First-principles data

formula  symmetry  case  theory  remark  result
Q³ α-cristobalite SiO₂(101) surface (4.9 SiOH nm⁻²)  -  band of the bend of OH bonded to Si (the highest in wavenumber of 4 such; one mode per cell) at the reacting site after the step O-Ru(C5H5)* + HCOOH → O-Ru(O2CH)* + CpH (earlier: RuCp2 binds at O-H and loses Cp as CpH), simulation cell of 1.6 nm²  rev-vdW-DF2  such values missed their lab check in r2SCAN+rVV10; the product may have lower forms  harmonic frequency 1039 cm-1
β-Si₃N₄(0001) with 6.0 OH/nm² and 6.0 NH/nm²  -  band of the antisymmetric Hf-N stretch of N bonded to two C and Hf (mixed with the rock of CH3 bonded to N; symmetric N-C stretch of CH3 bonded to N; 2 modes per cell) at the reacting site after the step O-H* + Hf(NMe2)4 → O-Hf(NMe2)3* + HNMe2, simulation cell of 1.5 nm²  PBEsol  such values missed their lab check in r2SCAN+rVV10; the product may have lower forms  intensity-weighted average harmonic wavenumber 531 cm-1
otherwise H-terminated Si(110)  -  band of the umbrella of CH3 bonded to Si (one mode per cell) at the reacting site after the step Ga(CH3)3(g) → Ga(CH3)2* + CH3* (at two bonded surface atoms (bare Si and bare Si)), simulation cell of 1.3 nm²  rev-vdW-DF2  the product may have lower forms  harmonic frequency 1216 cm-1
wurtzite aluminum nitride  P6₃mc  B–Li defect pair (B_Al–Li_Al), charge -2, C1 symmetry, local vibrational mode: the only one, mainly a stretch of N-B  r2SCAN  may lie within the host's longitudinal optical band  harmonic vibrational frequency 915 cm-1; harmonic vibrational frequency with the defect's ¹¹B replaced by ¹⁰B 933 cm-1
uncovered InAs(110)  -  band of the umbrella of CH3 bonded to Si (3 modes per cell) at the reacting site after the step SiMe3(NMe2) → SiMe3* + NMe2*, simulation cell of 1.6 nm²  rev-vdW-DF2  the product may have lower forms  intensity-weighted average harmonic wavenumber 1215 cm-1
hydroxylated alpha-Al₂O₃ (11̄02) carrying 4.1 × 10¹⁴ terminal and 4.1 × 10¹⁴ bridging OH per cm²  -  band of the rock of CH3 bonded to Si (mixed with the antisymmetric Si-C stretch of CH3 bonded to Si; the 3rd highest in wavenumber of 3 such; 2 modes per cell) at the reacting site after the step O-H* + SiMe3(NMe2) → O-SiMe3* + HNMe2, simulation cell of 1.2 nm²  rev-vdW-DF2  such values missed their lab check in r2SCAN+rVV10; the product may have lower forms  intensity-weighted average harmonic wavenumber 659 cm-1
hydroxylated (001) face of monoclinic-phase HfO₂ with bridge-bonded OH at an areal density of 7.6 nm⁻²  -  band of the antisymmetric Hf-O stretch of O bonded to two Hf and Mo (mixed with the Hf-O stretch of O bonded to two Hf and Mo; antisymmetric Mo-O stretch of O bonded to two Hf and Mo; the lower in wavenumber of 2 such; one mode per cell) at the reacting site after the step O-H* + O-MoO2Cl* → (O)2MoO2* + HCl (earlier: MoO2Cl2 binds at O-H and loses Cl as HCl), simulation cell of 1.1 nm²  PBEsol  such values missed their lab check in r2SCAN+rVV10; the product may have lower forms; less sure, as it couples to atoms that were held  harmonic frequency 548 cm-1
clean Ir(111) surface  -  band of the symmetric Mo-O stretch of O bonded to Ir and Mo (one mode per cell) at the reacting site before the step MoO2Cl* → MoO2* + Cl* (earlier: MoO2Cl2 dissociates at its bond to Cl), simulation cell of 1.0 nm²  rev-vdW-DF2  such values missed their lab check in r2SCAN+rVV10  harmonic frequency 787 cm-1